Computed values

C-type Y₂O₃, vacant Y site (Va_Y), at the Y site with 6 O neighbors (average distance 2.28 Å), spin moment 2 μB in the +1 charge state and 1 μB in the 0 charge state by r²SCAN (remark: from an extrapolated curve; such values missed their lab check) -> Franck–Condon energy EFC in final charge state +1, from the ground-state geometry of initial charge state 0 0.52 eV, Huang–Rhys factor for lattice relaxation after the charge-state change 0 → +1, evaluated in charge state +1 9.9
MgO, Hf substitutional on Mg (Hf_Mg), total magnetic moment 0 μB for q = +2 and 1 μB for q = +1 by HISS (remark: such values missed their lab check) -> Franck–Condon energy EFC in final charge state +2, from the ground-state geometry of initial charge state +1 1.36 eV, Huang–Rhys factor for lattice relaxation after the charge-state change +1 → +2, evaluated in charge state +2 16, effective phonon frequency ħΩ for charge state +2 in the +2/+1 configuration coordinate diagram 81 meV, Franck–Condon energy EFC in final charge state +1, from the ground-state geometry of initial charge state +2 1.36 eV, Huang–Rhys factor for lattice relaxation after the charge-state change +2 → +1, evaluated in charge state +1 17, effective phonon frequency ħΩ for charge state +1 in the +2/+1 configuration coordinate diagram 78 meV